Calculated properties

* PbSnO$_3$ (Amm2, No. 38), +0.75% biaxial strain in the (010) plane: DFT (PBE) longest distance from Pb to its first shell of neighbours 2.662 Å, strain normal to the (010) plane -0.499 %
* Co4NiSi10 (R-3m), +2.4% biaxial strain in the (10-10) plane, other dimensions held: DFT (LDA) density of states within about 0.4 eV of the Fermi level 0.297 states/eV per atom, mean in-plane stress, positive in tension 9.766 GPa